Computed values

BiAsPoO2 (P2_1/c, monoclinic) | r2SCAN+rVV10 | calculated least direct gap 1.32 eV
Li5AsS4Br2 (Amm2, orthorhombic) | HSE06 | calculated least direct gap 3.36 eV | density 2.69 g/cm³ | energy above competing phases 30 meV/atom
NiV2Br6 (P2/m, monoclinic) | r2SCAN+rVV10 | calculated least direct gap 0.50 eV
LiMnAs (Pnma) | HSE06 | calculated least direct gap 1.68 eV
Cs2WCl4F2 (I4/mmm) | HSE06 | calculated least direct gap 1.67 eV
rock-salt CuCl | r2SCAN+rVV10 | calculated least direct gap 2.19 eV; vs measured: CuCl (sphalerite, F-43m): band gap = 3.4 eV (4.2 K, direct)
RbBr2Cl (P4mm, tetragonal) | HSE06 | calculated least direct gap 2.74 eV
Cs2SnBr2Cl4 (I4/mmm, tetragonal) | HSE06 | calculated least direct gap 3.15 eV
LiAgTe (F-43m, cubic) | HSE06 | calculated least direct gap 1.65 eV
BeHfN2 (P3m1, trigonal) | PBE | calculated least direct gap 2.67 eV
chalcopyrite-type ZnSiP2 | HSEsol | calculated least direct gap 1.87 eV | density 3.46 g/cm³ | energy above competing phases -151 meV/atom; vs measured: smallest direct gap = 3.03 eV (80 K, thermoreflection), density = 3.39 g/cm³ (X-ray)
CuCoO(PO4) (C2/c, monoclinic) | r2SCAN+U | calculated least direct gap 0.44 eV